Computed values

- Hf3Zr2N5 in C2/m, No. 12, uniaxial strain ε = -2.4% along [001]: SevenNet-0 (machine-learned potential) energy difference ΔE with respect to the unstrained lattice 6.898 meV per atom, σ (uniaxial, tension positive) -7.844 GPa
- defect chalcopyrite HgAl2Se4 in I-4, No. 82, +3% (110) biaxial strain, out-of-plane dimension fixed: MACE-MPA-0 (machine-learned potential) energy difference ΔE with respect to the unstrained lattice 12.67 meV per atom, avg. in-plane stress (+ = tension) 2.361 GPa